Simulation summary

compound; symmetry; functional; formation energy [eV/atom]
Bi2O2BrI; P4mm; r2SCAN+D3(BJ); -1.28